Calculated properties

Q: What does r2SCAN give for Ba5Ca4 in No. 139?
A: The field gradient Vzz (Ca) is -0.83 ×10²¹ V/m², the field gradient's asymmetry (Ca) is 0.47, the quadrupole coupling size (Ca) is 0.820 MHz and the highest NQR line (Ca) is 0.172 MHz.

Q: What does r2SCAN give for Zr3TaC4 in No. 65?
A: The formation energy is -0.96 eV/atom.